Computed values

Calculations on the gas-phase dissociative electron attachment e⁻ + PtOBr → PtO + Br⁻ with r²SCAN-D4//ωB97X-D3(BJ) (remark: not checked against measurements; a ground state's spin is unsure) yield a thermochemical threshold at 0 K of -0.29 eV.

With scalar-relativistic r²SCAN, we obtain for the He–Pb pair (neutral atoms, isolated) (state: lowest found, ratio: interaction energy / unscreened nuclear repulsion energy) (remark: not checked against measurements; lacks spin-orbit coupling, which matters here) a V(r)/[Z₁Z₂e²/(4πε₀r)] at a separation of 0.6 Å of 0.0430, a V(r)/[Z₁Z₂e²/(4πε₀r)] at a separation of 0.7 Å of 0.0309, a V(r)/[Z₁Z₂e²/(4πε₀r)] at a separation of 0.8 Å of 0.0225, a V(r)/[Z₁Z₂e²/(4πε₀r)] at a separation of 0.9 Å of 0.0164, a V(r)/[Z₁Z₂e²/(4πε₀r)] at a separation of 1 Å of 0.0119 and a V(r)/[Z₁Z₂e²/(4πε₀r)] at a separation of 1.1 Å of 0.00855.

Calculations on substitutional V on the W site in freestanding monolayer 2H-WTe₂ with HSE06 hybrid DFT (remark: such sites, shapes and spins missed their lab check) yield a total spin moment, charge state +1 of 2 μ_B, a d_min(V–Te) in charge state +1 of 2.69 Å, a Bader charge of V for the defect in charge state +1 of 1.07 e, a total spin moment, charge state 0 of 1 μ_B, a d_min(V–Te) in charge state 0 of 2.66 Å and a Bader charge of V for the defect in charge state 0 of 1.06 e.

With r2SCAN meta-GGA, we obtain for an In atom (bonded to 5 O; 3.19 Å from the defect) at interstitial H (charge -1; as H on metal; nearest metals Zn at 1.6 Å, In at 1.8 Å, Ga at 2.5 Å, Zn at 3.0 Å and In at 3.2 Å) in non-crystalline InGaZnO₄ formed by cooling at 270 kelvin per picosecond (remark: such values missed their lab check, which had only other elements; a learned potential made the glass; usually not the lowest form at this charge) a ¹¹⁵In quadrupolar coupling constant C_Q of 270 MHz and a quadrupole asymmetry parameter η of 0.71.

Calculations on the Al knock-on in Al₂O₃ (structure: corundum, PKA coordination: 6 O, cell: 190 atoms, temperature: 0 K, recoil angle to [11-20]: ~3°, angle from head-on to a bonded neighbor: 29°, impact parameter: 0.2 Å (Al atom 4.8 Å ahead), recoil energy: 42.8 eV, one trajectory) with r²SCAN molecular dynamics yield a PKA displacement at t = 37.33 fs of 2.44 Å, a PKA displacement at t = 54.61 fs of 2.55 Å, a PKA displacement at t = 80.36 fs of 2.66 Å, a PKA displacement at t = 122.11 fs of 3.02 Å, a PKA displacement at t = 181.28 fs of 2.42 Å and a PKA displacement at t = 270.17 fs of 2.84 Å.

Calculations on an O vacancy in amorphous Ga-Zn oxide (Ga:Zn = 2:1) (168-atom sample no. 6) with HISS + transition-state theory with r²SCAN prefactors (remark: a learned potential made the glass; not checked against measurements; the highest saddle's energy is only estimated) yield a log10 diffusion coefficient (cm²/s) of the defect with charge +2 at T = 100 °C of -20.4, a log10 diffusion coefficient (cm²/s) of the defect with charge +2 at T = 200 °C of -16.3, a log10 diffusion coefficient (cm²/s) of the defect with charge +2 at T = 300 °C of -13.6 and a log10 diffusion coefficient (cm²/s) of the defect with charge +2 at T = 400 °C of -11.8.

Calculations on an O atom (bonded to 2 In and 1 Ga; to 3 In and 1 Ga without the defect; 2.61 Å from the defect) at interstitial H (charge -1; as H on metal; nearest metals Zn at 1.7 Å, In at 2.1 Å, Ga at 2.2 Å, In at 3.2 Å and In at 3.7 Å) in In-Ga-Zn oxide (amorphous, 4:1:1 metal atomic ratio) with LAK on r²SCAN geometries (remark: such values missed their lab check; a learned potential made the glass; usually not the lowest form at this charge; includes a lasting rearrangement of the glass; the sign means little, as η is near 1) yield a ¹⁷O C_Q of -4.34 MHz.

With r2SCAN meta-GGA, we obtain for the N interstitial in Ni₃Si (space group No. 221) (lowest-energy site, N coordinated by 6 Ni) an energy quantum of the softest of the three localised nitrogen vibrations with the host held fixed of 88 meV, an intermediate ħω of the three localized N modes in a rigid host lattice of 88 meV and a highest vibrational mode energy ħω of N (host atoms fixed) of 88 meV.

With one-shot HSE06 on r²SCAN+rVV10 orbitals and geometries, we obtain for an unsupported 8-cation-layer Hf₀.₅Zr₀.₅O₂ (100) slab cleaved from the tetragonal P42/nmc phase (indices defined for lattice constants 3.6, 3.6, 5.2 Å, hafnium and zirconium occupying alternate planes, double-sided adsorption with 5 H₂O per side in a 37 Å² cell) (remark: the same calculation in r2SCAN+rVV10 missed its lab check) a surface energy γ (mean of both faces, relative to the crystal and free H2O at 0 K) of -0.60 J/m^2.

With rev-vdW-DF2, we obtain for a single chlorine atom substituted into the molybdenum lattice 3.0 Å beneath the (100) face a Cl height above the topmost atoms of the clean surface of -3.51 Å, a Cl offset from the lattice site of 0.48 Å, a r(Cl–nearest Mo) of 2.48 Å, a Bader charge of the chlorine atom of -0.74 e and a greatest distance moved by a host atom of 0.34 Å.

Calculations on oxygen trapped by the niobium vacancy in NbAl₃ (space group No. 139) with PBEsol on rescaled r²SCAN geometries (remark: not checked against measurements) yield a log10 of the vacancy-to-host-atom ratio at which half of the oxygen is trapped at 100 °C of -25.3, a log10 of the vacancy-to-host-atom ratio at which half of the oxygen is trapped at 400 °C of -14.3 and a log10 of the vacancy-to-host-atom ratio at which half of the oxygen is trapped at 800 °C of -9.2.

With r2SCAN meta-GGA, we obtain for Si_Hf in the TiN(001)/a-HfO₂/TiN(001) stack with 5.2 excess O per nm² (3.1 Å from the electrode's outer plane at interface 1, in the amorphous HfO2, at a site bonded to 1 N + 7 O, 8.6×10¹³ per cm²) (remark: one site in one model; the defect moves or rebonds away from this site; only its sign was checked against measurements) an electron barrier shift (positive for an increase in effective work function) of -0.15 eV.

Calculations on the gas-phase dissociative ionization e⁻ + Rh(CO)(PH3) → Rh(PH3) + CO⁺ + 2 e⁻ with ωB97M-V//ωB97X-D3(BJ) (remark: not checked against measurements) yield a thermochemical threshold at 0 K of 15.79 eV.

With scalar-relativistic MP2, we obtain for an isolated pair of neutral Sn and Pt atoms (lowest electronic state found, relative to the separate atoms) (remark: not checked against measurements) an interaction energy ΔE_int at 0.9 Å of 495.5 eV and an interaction energy ΔE_int at 1 Å of 314.0 eV.

Calculations on the reaction [C7H5O]* + HfCp(NMe2)3 → NMe2* + [C7H5O]Hf(C5H5)(NMe2)2* (HfCp(NMe2)3 = (cyclopentadienyl)tris(dimethylamido)hafnium) at a full inhibitor layer of benzaldehyde (bound by benzaldehyde → C7H5O* + ½ H2; 2.5 per nm²), less one molecule per cell, on Ru(0001) (clean surface) (1.57 nm² periodic slab model) with r²SCAN+rVV10 (remark: not checked against measurements; an unconfirmed saddle) yield a ΔETS (vs. separated reactants) of 0.05 eV and an energy barrier with respect to the adsorbed state of 1.24 eV.

Calculations on the formation of [RhCl₂(H₂O)₄]⁺ from [RhCl(H₂O)₅]²⁺ and Cl⁻ in water with loss of H₂O with DLPNO-CCSD(T)/CBS//B3LYP-D4 plus ωB97M-V/SMD solvation with no outer waters (remark: the same calculation in ωB97M-V/SMD missed its lab check; the method's mean absolute error on like measurements is 9.5 log units) yield a log stability constant (log₁₀ K) at 25 °C of 15.8.

With r2SCAN meta-GGA, we obtain for the Cu interstitial in CuAu-ordered Ga₀.₅Al₀.₅As (ordered alloy) a Bader charge of the Cu atom in charge state +1 of 0.23 e and a Bader charge of the Cu atom in charge state 0 of 0.03 e.

With DFT (PBEsol), we obtain for the perovskite phase of NaTaO₃ (film orientation (001), biaxial strain 0%, space group Pnma (No. 62), pseudocubic frame with a ≤ b) (remark: the same calculation in PBEsol on the r2SCAN+rVV10 structure missed its lab check) a high-frequency dielectric constant along a of 5.27, a high-frequency relative permittivity ε∞ in the b direction of 5.26 and a high-frequency relative permittivity parallel to the c axis of 5.26.

Calculations on TiO₂ (anatase, 8 f.u.) with Ta on 1 of the Ti sites and N on 1 of the O sites (most stable of the configurations considered, cell and ions relaxed without stress, Cm (No. 8), a ≤ b along the ideal anatase axes) with DFT-LDA (remark: not checked against measurements) yield a unit cell parameter a of 3.747 Å, a cell length b of 3.783 Å, a c-axis lattice constant of 9.546 Å and a unit-cell volume per formula unit (V/Z) of 33.84 Å3.

Calculations on CH₃NCH adsorbed at the (011) face of IrSi with Si termination (axis convention b < a < c) with rev-vdW-DF2 (remark: this method missed its lab check) yield a formation energy relative to CH₄(g), NH₃(g) and H₂(g) of 1.47 eV.

With rev-vdW-DF2, we obtain for an ordered monolayer of the carboxylic acid C5H10O2 (R-COOH → RCOO* + H*, R = butyl, H* on a surface anion) on HfO₂(-111) (monoclinic, clean surface) (surface density 2.29 molecules per nm², 1 in each cell) (remark: this kind of calculation missed its lab check) a film thickness from the topmost atom of the uncoated substrate to the topmost atom of the monolayer, ignoring hydrogen of 3.1 Å.

With optB88-vdW//rev-vdW-DF2, we obtain for the CH₃CH* → CH₃* + CH* reaction on nickel-terminated δ-Ni₂Si(100) (axes b < a < c) (remark: not checked against measurements) a surface reaction energy ΔE, each adsorbate in its own cell of 0.38 eV.

Calculations on oxygen vacancy in amorphous In–Ga–Zn–O (In:Ga:Zn = 1:4:1) (174-atom supercell, sample 4) with r2SCAN meta-GGA (remark: a learned potential made the glass; not checked against measurements) yield a minimax barrier for long-range diffusion starting at the lowest-energy site, charge state +2 of 0.99 eV.

With LAK, we obtain for LuNi₄B (space group No. 191) (remark: not checked against measurements) a ρλ along the a axis at constant λ of 22.4 ×10⁻¹⁶ Ω m², a (ρ₀λ)_c, constant mean free path of 8.93 ×10⁻¹⁶ Ω m² and a (ρ₀λ)_avg, average over transport directions, constant mean free path of 14.9 ×10⁻¹⁶ Ω m².

With HSE06-D3(BJ)//r²SCAN+rVV10, we obtain for the reaction Ni* + 2 Cl* + Htfac(g) → Ni vacancy + NiCl(tfac)(g) + HCl(g) (tfac = trifluoroacetylacetonate) at a top Ni atom (originally bonded to 5 Cl) on NiCl₂(10-14) surface (in-plane supercell area: 1.44 nm2) (remark: r2SCAN+rVV10 missed its lab check on which materials etch) an overall reaction energy, normalized per atom removed of 3.08 eV.

Calculations on the transition state of the gas-phase addition Ta((CH3)3CN)(N(CH3)2)3 + CH3OH → Ta((CH3)3CNH)(N(CH3)2)3(CH3O) (along the singlet reaction coordinate) with ωB97X-D3(BJ) yield a breaking H–O bond length of 1.20 Å, a Mayer bond order of the breaking H–O bond of 0.49, a Ta···O separation in the nascent bond of 2.33 Å, a Mayer bond order of the incipient Ta···O bond of 0.44, a H···N separation in the nascent bond of 1.32 Å and a Mayer bond order of the incipient H···N bond of 0.36.

With ωB97X-D3(BJ), we obtain for gaseous BMe2(OEt) (name: ethoxydimethylborane) a Hirshfeld partial charge on boron of 0.22 e, a Hirshfeld charge on each CH3 ligand of -0.07 e and an ethoxide ligand charge (Hirshfeld) of -0.07 e.

Calculations on chlorine displaced off-center from the platinum lattice site in Pt₂Al₃ (space group No. 164) with RPBE + defect scattering theory (remark: not checked against measurements) yield a direction-averaged residual resistivity per atomic percent in the dilute limit of 33.6 μΩ cm per at.%.

Calculations on tricarbonyl(1,3-cyclohexadiene)ruthenium adsorbed on β-Si3N4(0001) with 6.0 F and 6.0 NH per nm² (undissociated, 0.67 molecules/nm²) with r²SCAN+rVV10 yield a surface deformation energy of 0.01 eV, an energy cost of distorting the adsorbate from its free geometry to its adsorbed geometry of 0.02 eV, an E_int between the deformed adsorbate and surface of -0.70 eV and a change in nonlocal dispersion energy on adsorption of -0.46 eV.

Calculations on Mn at the coincidence interface of Mo(110) with β-Si3N4(0001) (substituting on the most open Mo site, one solute atom per 1.05 nm², matched at 15:2 surface cells, rotated by 19.5°, Si3N4 strained by 3.6% and 1.5%) with r2SCAN meta-GGA (remark: not checked against measurements; an idealized interface, with no sites tried inside the Si3N4) yield a solute segregation energy, referenced to a substitutional site in bulk Mo (negative values favour segregation) of -0.51 eV.

Calculations on an O atom (neighbours Ga at 1.85 Å (which has 4 O), Ga at 1.98 Å (5 O), Ga at 2.02 Å (4 O); 2.79 Å from the defect) at an O vacancy holding one H (charge 0; as H on metal; the missing O was bonded to 3 Ga; nearest metals Ga at 1.8 Å, Ga at 2.0 Å, Ga at 2.1 Å, Ga at 3.2 Å and Ga at 3.4 Å) in a-Ga₂O₃ with HSE06 on r²SCAN geometries (remark: a learned potential made the glass; this form is never the stable one in HSE06) yield a local s spin magnetization inside the PAW sphere of 0.012 electrons and a p-orbital spin population in the atom's PAW sphere of 0.134 electrons.

With transition-state theory on optB88-vdW//r²SCAN+rVV10 (no better than guessing on published processes), we obtain for the initial uptake of tetrakis(dimethylamido)hafnium after the inhibitor thiophene (100 Pa; a full layer wherever it stays) on W(110) (bare) against a-Si₃N₄ terminated by NH₂ at 4.3 per nm² and NH at 4.3 per nm² (P_prec = 10 Pa) (remark: r2SCAN+rVV10 missed its lab check on sticking probabilities; first steps on ideal surfaces, not a film's selectivity; one patch of a glass that a learned potential made; the slab has a lower form; this approach missed its lab check on selectivity; uptake on W(110) is rough) a log10 uptake rate on W(110) minus log10 uptake rate on Si₃N₄ at 150 °C of -8.7, a log10 uptake rate on W(110) minus log10 uptake rate on Si₃N₄ at 250 °C of -7.4 and a log10 uptake rate on W(110) minus log10 uptake rate on Si₃N₄ at 350 °C of -6.3.